Computed values

* HfZrTaSe6 (#149): PET-MAD-S 1.6 (machine-learned potential) (remark: doubtful: it includes the strain energy of another functional's geometry) ΔH_f -1.30 eV/atom
* LiCuHf2Se5 (#63): GGA-PBE ΔH_f -1.15 eV/atom